First-principles data

At the PBEsol level, neutral Va_W (next to 12 Al) in Al5NiW2 (P4/mmm) (cell size N_atoms = 32) shows a maximum local spin moment of 0.000 μB.